DFT results

According to DFT (r2SCAN), tetragonal Ir2CuGa2 (P4/mbm, tetragonal) has an interband part of Im ε(ω) at a photon energy of 0.5 eV of 50, an interband part of Im ε(ω) at a photon energy of 0.75 eV of 47, an interband part of Im ε(ω) at a photon energy of 1 eV of 30, an interband part of Im ε(ω) at a photon energy of 1.25 eV of 26, an interband part of Im ε(ω) at a photon energy of 1.5 eV of 25 and an interband part of Im ε(ω) at a photon energy of 2 eV of 19. At the r²SCAN+rVV10 level, triclinic C34H28O16 (P-1, triclinic) shows an E_above_hull of 240 meV per atom, a crystal binding energy relative to isolated atoms of 5.17 eV/atom and a theoretical density of 1.60 g/cm3. According to hybrid DFT (HSE06), trigonal Ba3CdU2S9 (P-3m1, trigonal) has a calculated Eg (direct) of 2.02 eV. At the r²SCAN with spin–orbit coupling level, BaPdSe2 (Cmcm) shows a VB spin splitting of 0.00 meV, a spin-splitting coefficient αVB of 0.00 eV Å, a spin splitting of the conduction band of 0.00 meV and a CB spin-splitting coefficient α of 0.00 eV Å. At the DFT (r2SCAN) level, tetragonal Hf2MoSb (P4/mmm, tetragonal) shows a plasma frequency of 4.50 eV, a Fermi-surface rms average of vF of 5.34 ×10⁵ m/s, a λ × ρ0 of 14.1 ×10⁻¹⁶ Ω m², a lowest plasma frequency ωp of 3.96 eV, a maximum plasma energy ħω_p of 5.42 eV and a resistivity–mean free path product along the best axis of 10.6 ×10⁻¹⁶ Ω m². According to r²SCAN+rVV10, monoclinic Ba2Cu2HfSe5 (C2/m, monoclinic) has a b-axis electron effective mass of 0.23 m_0, a me* (13° from [10−1]) of 0.49 m_0 and a me* (11° from [101]) of 2.9 m_0. At the DFT (r2SCAN) level, monoclinic NaBaScSi2O7 (P21/m, monoclinic) shows a number of electrons in occupied 5p states per Ba atom of 5.9, a mean energy of the filled barium 5p states measured from the valence band edge of -10.25 eV, a number of electrons in occupied 3d states per Sc atom of 1.2, a mean energy of the filled scandium 3d states measured from the valence band edge of -2.75 eV, a number of electrons in occupied 3p states per Si atom of 0.9 and a mean energy of the filled silicon 3p states measured from the valence band edge of -3.80 eV. At the r²SCAN+rVV10 level, orthorhombic HgS (Fddd, orthorhombic) shows an E_above_hull of 206 meV per atom, a crystal binding energy relative to isolated atoms of 1.94 eV/atom, a theoretical density of 5.71 g/cm3 and a formation enthalpy with spin-orbit coupling of -0.045 eV/atom. Experiment gives HgS (P3121) a formation enthalpy of -58.2 kJ/mol, or -0.302 eV/atom (298 K, red form). Experiment gives HgS (alpha, P3121) a density of 8.1 g/cm³ (298 K). Experiment gives HgS (phase not stated) a cohesive energy of 398.3 kJ/mol (enthalpy of atomisation at 298.15 K). According to DFT (r2SCAN), H-type La2Si2O7 (P-1, triclinic) has an average partial charge on lanthanum by Bader partitioning of 2.27 e, an average partial charge on silicon by Bader partitioning of 3.31 e and an average partial charge on oxygen by Bader partitioning of -1.59 e. According to DFT (r2SCAN), tetragonal Sc5Ru4Pb (P4/mmm, tetragonal) has a cell volume per atom of 17.9 A^3/atom. At the r²SCAN+rVV10 level, tetragonal Ba2SrSb2 (P4/mbm, tetragonal) shows an interband part of Im ε(ω) at a photon energy of 0.5 eV of 8.9, an interband part of Im ε(ω) at a photon energy of 0.75 eV of 5.9, an interband part of Im ε(ω) at a photon energy of 1 eV of 4.0, an interband part of Im ε(ω) at a photon energy of 1.25 eV of 4.8, an interband part of Im ε(ω) at a photon energy of 1.5 eV of 4.3 and an interband part of Im ε(ω) at a photon energy of 2 eV of 6.2. According to r²SCAN+U, monoclinic RbTl2CeCl6 (P21/c, monoclinic) has a Js of 0.034 T. According to DFT (r2SCAN), the 193Ir Mössbauer spectrum of orthorhombic Sc2HfIr3 (Cmmm, orthorhombic) has a mean isomer shift δ with respect to metallic iridium of 1.18 mm/s. At the DFT (r2SCAN) level, orthorhombic ScMnB4 (Pbam, orthorhombic) shows a cell volume per atom of 8.8 A^3/atom. At the r²SCAN+rVV10 level, orthorhombic C14H12Br2S3 (P21212, orthorhombic) shows a minimum C–H interatomic distance of 1.08 Å, a NN C–C separation of 1.39 Å, a minimum C–S interatomic distance of 1.84 Å, a minimum C–Br interatomic distance of 1.91 Å and a NN S–S separation of 2.04 Å. According to DFT (r2SCAN), orthorhombic Sc6Ru5Pd (Immm, orthorhombic) has a plasma frequency of 5.69 eV, a Fermi-surface rms average of vF of 6.29 ×10⁵ m/s, a λ × ρ0 of 10.1 ×10⁻¹⁶ Ω m², a lowest plasma frequency ωp of 5.09 eV, a maximum plasma energy ħω_p of 6.39 eV and a resistivity–mean free path product along the best axis of 8.30 ×10⁻¹⁶ Ω m².